1. HfRe (space group Pm-3m), on the lattice of TiRe: DFT (r2SCAN) mean nearest-neighbor separation 2.689 Å, average Hf-site bond length (8 nearest neighbors) 2.689 Å
2. Nb2Ta (space group C2/m), +1% axial strain in the [100] direction: MS1 volume per atom 18 Å3/atom
3. Fr2I5Na3 (space group C2/m): DFT-PBEsol ΔHf -1.5 eV/atom
4. InGaSb2 (space group P-4m2), +1.8% shear strain between [110] and [001]: PET-MAD-S 1.6 (machine-learned potential) E_strain 0.988 meV/atom, τ 0.560 GPa
5. Cs4H4S3Te (space group Cm): DFT (r2SCAN) frequency of the lowest Γ-point optical mode (negative values denote imaginary frequencies) 21.99 cm⁻¹
6. ordered Cd0.25Zn0.75O (space group R3m), -2.4% biaxial strain parallel to (11-20): r2SCAN+D3(BJ)-ATM E_strain 8.169 meV/atom, mean biaxial stress (tension positive) -4.068 GPa
7. InLiS2 (space group Pmn21): DFT (r2SCAN) volumetric mass density 3.354 g cm⁻³, mean nearest-neighbor separation 2.406 Å, lattice constant a 4.037 Å, b 8.141 Å, c lattice constant 5.601 Å, average Li-site bond length (4 nearest neighbors) 2.443 Å [measured: InLiS2 (Pna21): density 3.44 g/cm³ (single crystal, annealed, rose-coloured)]
8. Br2I2Sn (space group C2/c): MGGAC calculated E_gap 3.1 eV
9. Hf3N2S2Sc (space group P3m1): DFT (r2SCAN) volume per atom 14 Å3/atom
10. AgCa6Pt (space group Amm2): PET-OMat-S (machine-learned potential) frequency of the lowest Γ-point optical mode (negative values denote imaginary frequencies) 52.91 cm⁻¹
11. HIrSSe (space group R3m): hybrid DFT (HSE06) volume per atom 19 Å3/atom
12. NO3Y3 (space group R-3m): DFT (r2SCAN) calculated E_gap 2.6 eV